First-principles data

gas-phase addition WOF4 + SiCl(CH3)3 → W(Si(CH3)3(O))ClF4; transition-state theory with Eckart tunneling on PW6B95-D3(BJ)//ωB97X-D3(BJ) (remark: not checked against measurements; may be far slower at low pressure); log10 of the rate constant in cm³ molecule⁻¹ s⁻¹ (100 °C, high-pressure limit): -26.3; log10 of the rate constant in cm³ molecule⁻¹ s⁻¹ (200 °C, high-pressure limit): -24.0; log10 of the rate constant in cm³ molecule⁻¹ s⁻¹ (300 °C, high-pressure limit): -22.5; log10 of the rate constant in cm³ molecule⁻¹ s⁻¹ (400 °C, high-pressure limit): -21.4
pristine Cu(111), N atom (bonded to 2 H and C, and to Cu of the surface) of intact adsorbed tBuNH2, areal coverage of 1.14 per square nanometer; PBEsol ΔSCF on r2SCAN+rVV10 geometries (remark: its lab check passed, but had no case like this); core-level N 1s binding energy (from the Fermi level, calibrated to one measured line): 399.50 eV
gaseous NiCl2(cod), name: dichloro(1,5-cyclooctadiene)nickel; G0W0@ωB97X-D3(BJ)//ωB97X-D3(BJ) (remark: not checked against measurements); binding energy of occupied level 37 (counted from the highest, with levels of like energy grouped): 20.6 eV; binding energy of occupied level 38 (counted from the highest, with levels of like energy grouped): 22.6 eV; binding energy of occupied level 39 (counted from the highest, with levels of like energy grouped): 23.1 eV; binding energy of occupied level 40 (counted from the highest, with levels of like energy grouped): 23.3 eV; binding energy of occupied level 41 (counted from the highest, with levels of like energy grouped): 25.4 eV; binding energy of occupied level 42 (counted from the highest, with levels of like energy grouped): 25.7 eV
O2 adsorbed on bare 4H-SiC(11-20), coverage 0.93 per nm², intact; rev-vdW-DF2//r2SCAN+rVV10 (remark: the same calculation in r2SCAN+rVV10 missed its lab check); adsorption energy (negative if bound): -2.83 eV
C on O's site with added H near the interface of amorphous HfO2 on amorphous InGaZnO4, 0.9 Å into the amorphous InGaZnO4 from interface 1; r2SCAN meta-GGA (remark: one site in one model; includes a wider rearrangement of the stack; not checked against measurements); binding energy (positive if bound) relative to a free H atom (charge +2 before and after): 1.59 eV; binding energy (positive if bound) relative to a free H atom (charge +1 before and after): 3.73 eV; binding energy (positive if bound) relative to a free H atom (charge 0 before and after): 2.59 eV; binding energy (positive if bound) relative to a free H atom (charge -1 before and after): 4.25 eV
amorphous In-Ga-Zn-O (In:Ga:Zn = 1:3:2), Ga atom (bonded to 4 O; 3.40 Å from the defect) at an O vacancy with one H 3.9 Å away (charge -1; as H on metal; the missing O was bonded to 2 Ga and 1 Zn; the metals nearest to the vacant site are Zn at 1.2 Å, Ga at 1.8 Å, Ga at 2.2 Å, Zn at 3.1 Å and Zn at 3.6 Å); r2SCAN meta-GGA (remark: such values missed their lab check; a learned potential made the glass; metals trap two of the electrons, and in HSE06 such forms are almost never as stable as charge +1; includes a lasting rearrangement of the glass); quadrupole coupling C_Q of ⁷¹Ga: 11.8 MHz; field-gradient asymmetry η: 0.55
Si(100)-(2×1), with one Cl on each dimer atom, etch step (*Si)2(*SiCl)CCl + HCl(g) → (*Si)2CHCl + *SiCl2 (HCl breaking the C-Si dimer bond; C in place of the reacting Si atom), 1.18 nm² cell; transition-state theory on r2SCAN+rVV10 (remark: this method missed its lab check on barriers; a lower path may exist); log10 of the rate of crossing the barrier in s⁻¹ (from the gas at 1 Torr, per free site, 25 °C): -24.2; log10 of the rate of crossing the barrier in s⁻¹ (from the gas at 1 Torr, per free site, 250 °C): -12.4; log10 of the rate of crossing the barrier in s⁻¹ (from the gas at 1 Torr, per free site, 600 °C): -6.0; log10 of the rate constant of crossing the barrier in s⁻¹ (from the adsorbed state, 25 °C): -17.9; log10 of the rate constant of crossing the barrier in s⁻¹ (from the adsorbed state, 250 °C): -5.3
a shorted capacitor of wurtzite Al0.67Sc0.33N (0001) between W(110) electrodes, 8 cation planes thick, ordered alloy with zigzag chains of the rarer cation, bcc W strained to fit the film, abrupt single-domain model, with 2/3 N added for each outermost cation at its top interface, polarized away from the top interface; r2SCAN+rVV10 (remark: not checked against measurements; an electrode reconstructed); out-of-plane polarization in the film's middle as a share of the bulk's: 98 %
5-atom Nb nucleus on a Ti(0001) substrate, prior to any reaction with the substrate; r2SCAN+rVV10 (remark: this method missed its lab check; the slab's magnetism may be an artefact); energy of the heaped or upright form less the flat-lying form: 0.75 eV
SiO$_2$(101) (α-cristobalite, 4.9 single silanols/nm²), band of the bend of OH bonded to Si and Zr (mixed with the bend of OH bonded to Si; Si-O stretch of OH bonded to Si; one mode per cell) at the reacting site before the step Zr-O-H* + HfCl4 → Zr-O-HfCl3* + HCl (earlier: ZrCl4 binds at O-H and loses Cl as HCl, then H2O replaces the grafted group's Cl with OH, releasing HCl (three times)), 1.6 nm² supercell; r2SCAN+rVV10 (remark: not checked against measurements); infrared intensity (per cell, field normal to the surface): 7.6 km/mol
AlEt3 adsorbed on bare MgO(100), non-dissociative adsorption, θ = 0.71 nm⁻²; r2SCAN+rVV10; deformation energy of the surface: 0.41 eV; deformation energy of the adsorbate: 0.68 eV; interaction energy of the deformed adsorbate and surface: -3.19 eV; nonlocal dispersion term of the adsorption energy: -0.51 eV
gas-phase dissociative electron attachment e⁻ + Pd(OH)(hfac) → Pd(OH)⁻ + hfac, hfac: hexafluoroacetylacetonato; B2GP-PLYP-D3(BJ)//ωB97X-D3(BJ) (remark: not checked against measurements); thermochemical threshold energy at 0 K: 1.65 eV
solid Pb(C9H10NS2)2 (C9H10NS2 has SMILES CN(Cc1ccccc1)C(=S)[S-]), molecular solid, P2/c, 2 f.u. per primitive cell; PBE0-D4//rev-vdW-DF2 (remark: the same calculation in rev-vdW-DF2 missed its lab check on differences between like compounds; melting and decomposition are ignored; this method overstates metal-organics' vapor pressures, on average over tenfold); log10 of the vapor pressure in Pa (25 °C): -15.6; log10 of the vapor pressure in Pa (275 °C): 0.4; log10 of the vapor pressure in Pa (325 °C): 1.9; log10 of the vapor pressure in Pa (375 °C): 3.2; sublimation temperature at a vapor pressure of 1 Torr: 605 K
Ga vacancy near the SiO$_2$/Al$_{0.25}$Ga$_{0.75}$N interface, polar faces, d = 5.8 Å from interface 1 on the Al$_{0.25}$Ga$_{0.75}$N side, metal-polar Al$_{0.25}$Ga$_{0.75}$N (0001) contacting SiO$_2$, 4×N coordination; HSE06 hybrid DFT (remark: one site in one model; not converged with the cell's size; an unsure charge correction; this method missed its lab check); vertical level above valence band of Al0.25Ga0.75N (charge -2 to -3): 3.03 eV; relaxation energy after the vertical transition (charge -2 to -3): 0.74 eV; vertical level above valence band of Al0.25Ga0.75N (charge -3 to -2): 1.71 eV; relaxation energy after the vertical transition (charge -3 to -2): 0.58 eV; mass-weighted displacement ΔQ between the charge states (-2/-3): 2.6 amu^½ Å
Si$_2$CN$_4$ (#41), Ti$_{i}$ center; DD-RSH-CAM (remark: a lower state may be missing; this method missed its lab check on levels); emission width at 300 K (electron capture at charge +2): 0.86 eV
V-doped β-Ga$_2$O$_3$ (C2/m, 4.17% of Ga sites substituted, 1.6×10²¹ cm⁻³), periodically repeated neutral dopants, site with 6 O neighbors and point symmetry m, r2SCAN lattice constants of the pristine host, no SOC; LAK on r2SCAN geometries (remark: not checked against measurements); band velocity relative to the undoped band's (corrected for the array's band folding, conduction band, at the level that one electron per dopant would reach): 0.97; spectral weight kept by the unfolded band (conduction band, at the level that one electron per dopant would reach): 96 %; share of the band on V (conduction band, at the level that one electron per dopant would reach): 1.3 %; share of the band on the replaced atom before doping (conduction band, at the level that one electron per dopant would reach): 2.1 %
pristine Al(111), Si atom (bonded to 4 O) of intact adsorbed Si(OEt)4, areal coverage of 0.91 per square nanometer; r2SCAN ΔSCF on r2SCAN+rVV10 geometries (remark: not checked against measurements); initial-state part of the Si 2p3/2 shift (relative to Si bonded to 4 O in gaseous Si(OEt)4, after adding the adsorbate-free surface's work function): 2.03 eV
sapphire (Al$_2$O$_3$), Ru$_{i}$ center, charge -1, spin 1/2, about C1 symmetry, nucleus: Al with 6 O at 1.80 to 1.99 Å, 4.55 Å from the atom with the most spin; HSE06 hybrid DFT (remark: this charge is never the stable one); quadrupole coupling eQVzz/h of ²⁷Al: -4.97 MHz; field-gradient asymmetry η: 0.49; net spin on the atom (in its Voronoi cell): 0.007 electrons; net s spin on the atom (in its PAW sphere): 0.004 electrons; net p spin on the atom (in its PAW sphere): 0.003 electrons; net d spin on the atom (in its PAW sphere): 0.001 electrons
gaseous BH(iPr)2, name: diisopropylborane; ωB97M-V without VV10//ωB97X-D3(BJ) (remark: not checked against measurements); mean static electronic polarizability: 13.6 Å³
Ga$_2$O$_3$ in the amorphous state, Ga atom (bonded to 4 O; 3.39 Å from the defect) (the lower in coupling of 2 such) at interstitial H (charge -1; as a hydroxyl; nearest metals Ga at 2.4 Å, Ga at 2.6 Å, Ga at 3.0 Å, Ga at 3.4 Å and Ga at 3.4 Å); HSE06 on r2SCAN geometries (remark: such values missed their lab check; a learned potential made the glass; metals trap two of the electrons; includes a lasting rearrangement of the glass); quadrupole coupling C_Q of ⁷¹Ga: -21.1 MHz
anatase TiO$_2$(001) with a terminal hydroxyl coverage of 4.7 OH/nm², reaction O-H* + TiCp(OMe)3 → O-Ti(C5H5)(OMe)2* + MeOH (first ligand exchange), surface cell area 1.28 nm²; r2SCAN+rVV10; H-O distance at the transition state (a bond that the reaction forms): 1.22 Å; Ti-O distance at the transition state (a bond that the reaction forms): 2.84 Å; O-H distance at the transition state (a bond that the reaction breaks): 1.19 Å; Ti-O distance at the transition state (a bond that the reaction breaks): 1.98 Å; lower bound on the transition state's imaginary frequency: 286 cm-1
Mo(C$_6$H$_6$)$_2$* → Mo(C$_6$H$_6$)* + C$_6$H$_6$* step on Si-terminated tetragonal-phase MoSi$_2$(112) at an Mo pre-coverage of 19.4 nm⁻², 1.65 nm² surface supercell; harmonic transition-state theory on optB88-vdW//rev-vdW-DF2 (remark: the same calculation in rev-vdW-DF2 missed its lab check on clean surfaces' barriers; the barrier may be far too high, as the path may not begin at the reactant's lowest pose; the surface itself rearranges; only an estimate, as no saddle converged; may be too fast, as any rise to the separated fragments isn't counted); log10 of the reaction probability per collision from the gas (300 °C): 0.0
solid Sc(C12H19N2)3 (C12H19N2 has SMILES CC(C)N=C(C#CC1CC1)[N-]C(C)C), molecular crystal (hypothetical), prototype: Ho analogue, space group: P$\bar{1}$, f.u. per primitive cell: 2, disorder: approximated by an ordered model; rev-vdW-DF2; mean Sc-N bond length: 2.226 Å; shortest intermolecular C-H contact: 2.64 Å; shortest intermolecular H-H contact: 2.11 Å; shortest intermolecular C-C contact: 3.43 Å
Al(N(CH$_3$)$_2$)2Cp on the Al-terminated NiAl(100) slab; detailed balance with unit sticking on r2SCAN+rVV10//rev-vdW-DF2 (remark: the same calculation in rev-vdW-DF2 missed its lab check on binding energies; an adsorbate's ring lies on the surface, and has nearly left its metal); log10 of the desorption rate constant in s⁻¹ (200 °C): -25.4; log10 of the desorption rate constant in s⁻¹ (300 °C): -16.9; log10 of the desorption rate constant in s⁻¹ (400 °C): -11.0
B at the Cu(111)/TaN(0001) coincidence interface with Ta-terminated WC-type TaN, A = 0.66 nm² per solute, coincidence lattice of 4:3 surface meshes, azimuthal rotation 30°, TaN strained by -0.6% and -0.6%; RPBE (remark: not checked against measurements; an idealized interface, with no sites tried inside the TaN); segregation energy from an interstitial site in bulk Cu (negative if bound) (most stable site): -1.42 eV
Zn-Si co-doped h-BN-like AlN (16.7% Zn, 16.7% Si of cation sites), constrained to be planar, ε$_{xx}$ = ε$_{yy}$ = -1% referred to the wurtzite phase's (0001) plane, one SQS realization, Al$_{32}$Zn$_8$Si$_8$N$_{48}$; DFT (PBEsol) (remark: not checked against measurements); lattice constant a: 3.074 Å; lattice constant c: 4.709 Å
gas-phase dissociative ionization e⁻ + Fe(acac)3 → Fe(acac)2 + acac⁺ (rearranged) + 2 e⁻, acac: acetylacetonato; ωB97M-V//ωB97X-D3(BJ) (remark: not checked against measurements); thermochemical threshold energy at 0 K: 10.36 eV
gaseous Si(CH2SiMe3)F3, name: trifluoro(trimethylsilylmethyl)silane; G0W0@ωB97X-D3(BJ)//ωB97X-D3(BJ); binding energy of occupied level 13 (counted from the highest, with levels of like energy grouped): 16.5 eV; binding energy of occupied level 14 (counted from the highest, with levels of like energy grouped): 17.1 eV; binding energy of occupied level 15 (counted from the highest, with levels of like energy grouped): 18.0 eV; binding energy of occupied level 16 (counted from the highest, with levels of like energy grouped): 19.8 eV
InGaZnO$_4$ in the amorphous state, O atom (bonded to 1 Ga and 2 Zn; 2.66 Å from the defect) at an O vacancy holding one H (charge -1; as H on metal; the missing O was bonded to 1 In, 1 Ga and 1 Zn; nearest metals Zn at 1.7 Å, In at 1.9 Å, Ga at 2.3 Å, Ga at 2.6 Å and Ga at 3.1 Å); r2SCAN meta-GGA (remark: not checked against measurements; a learned potential made the glass; it may ionize in a larger cell; metals trap two of the electrons, and in HSE06 such forms are almost never as stable as charge +1; without the cell's charged background, about 0.2 eV higher per unit of positive charge; with the core hole its sign may differ); initial-state O 1s binding-energy shift (relative to its element's mean in the defect-free film): -0.19 eV; initial-state O 1s binding-energy shift (relative to the same atom without the defect): 0.01 eV
first intermediate in the cleavage of the Si–O bond of the SiO$_2$ cluster model SiF$_3$-OSiF$_3$ by H$_3$PO$_4$ in aqueous solution, 3 further explicit waters, etchant at 1 mol/L, associative path; at this point: adduct; ωB97M-V/SMD//B3LYP-D4; Si-O Wiberg bond order (bond to the leaving group): 0.63; intrinsic atomic orbital charge on the central Si: 2.03 e; intrinsic atomic orbital charge on the leaving O: -1.02 e
V_O in amorphous In-Ga-Zn-O (In:Ga:Zn = 1:3:6 at. ratio), O site with 1 Ga + 3 Zn neighbours, averaged over 10 sites, E$_F$ = CBM, ½O$_2$ reference; HSE06 hybrid DFT (remark: a learned potential made the glass; not checked against measurements); formation energy (charge +2): 3.91 eV
La3Rh4Ge4 (Immm), r2SCAN structure, axes a < b < c; DFT (PBEsol); mean Fermi velocity: 3.66 ×10⁵ m/s